Computed values

Mn$_5$Ti$_6$ZrSc$_4$P$_8$ in Cmm2 by r²SCAN+rVV10 (remark: doubtful) -> computed band gap E$_g$ 0.00 eV
Ni$_4$Ti in I4/m, (110)-oriented surface, thickness t = 15.9 Å by HSE06 -> computed band gap E$_g$ 0.00 eV
Zr2VCo3 in P63/mmc by vdW-DF3-opt1 -> computed band gap E$_g$ 0.00 eV
Cd$_2$SrK$_2$O$_4$ in C2/m, (010)-oriented surface, thickness t = 3.7 Å by HSE06 -> computed band gap E$_g$ 2.63 eV
Zr$_5$C$_2$N$_3$ in I4/mmm, (110)-oriented surface, thickness t = 9.2 Å by LDA -> computed band gap E$_g$ 0.00 eV
Al$_2$NiPd$_3$Zr$_2$ in P3m1, (11$\bar{2}$0)-oriented surface, thickness t = 8.4 Å by r²SCAN -> computed band gap E$_g$ 0.00 eV
V$_2$PbSrBaO$_8$ in R3m by r²SCAN -> computed band gap E$_g$ 3.95 eV
NiRhMg$_2$Sb$_2$ in Ibam, (010)-oriented surface, thickness t = 12.4 Å by HSE06 -> computed band gap E$_g$ 0.00 eV
KNaHg2Br6 in R-3, (11-20) surface, 10.7 Å film by HSE06 -> computed band gap E$_g$ 3.75 eV
Sn$_4$Ni$_2$Pd in C2/m, (001)-oriented surface, thickness t = 5.1 Å by PBEsol+DMFT -> computed band gap E$_g$ 0.00 eV
W$_6$Ta in R$\bar{3}$, (10$\bar{1}$0)-oriented surface, thickness t = 3.4 Å by r²SCAN+D3(BJ) -> computed band gap E$_g$ 0.00 eV
CdTe in Pbca, (010) surface, 18.4 Å film by HSE06 -> computed band gap E$_g$ 2.03 eV [lab value: bulk CdTe (F-43m): band gap = 1.5 eV (bulk)]
Y3Ru2Ni in P4/mmm, (101) surface, 9.6 Å film by MVS -> computed band gap E$_g$ 0.00 eV
TlScGeCl$_6$ in P312 by HSEsol -> computed band gap E$_g$ 4.26 eV
Ni$_3$GeSi$_2$, (001) thin film, film thickness ca. 8 Å, Miller indices {101} referred to the underlying tetragonal lattice by HSE06 -> computed band gap E$_g$ 0.00 eV
InZnY$_2$ in P4/mmm, (110)-oriented surface, thickness t = 10.1 Å by HSE06 -> computed band gap E$_g$ 0.00 eV
ScCu4P2 in R-3m, (11-20) surface, 3.9 Å film by PBEsol -> computed band gap E$_g$ 0.00 eV
Zr$_2$Ge, (100) thin film, around 10 Å in thickness by r²SCAN -> computed band gap E$_g$ 0.00 eV
ZnIrTaMg in F$\bar{4}$3m, (110)-oriented surface, thickness t = 13.3 Å by PBEsol -> computed band gap E$_g$ 0.00 eV
ZnIrZr$_2$ in P2$_1$/m, (001)-oriented surface, thickness t = 12.2 Å by r²SCAN -> computed band gap E$_g$ 0.00 eV
ordered In$_{0.6}$Al$_{0.4}$Sb in I$\bar{4}$m2, (100)-oriented surface, thickness t = 4.5 Å by HSE12s -> computed band gap E$_g$ 1.53 eV
SnNbTa in I4mm by HISS+SOC -> computed band gap E$_g$ 0.00 eV
AlSiP$_3$ in Pnma, (100)-oriented surface, thickness t = 8.8 Å by HSE06 (remark: doubtful: the cells may differ in a second way, such as a distortion that only some of them made, so their differences needn't come from the stated change) -> computed band gap E$_g$ 1.10 eV
Pb$_3$STe$_2$ in C2/m by PBEsol -> computed band gap E$_g$ 0.45 eV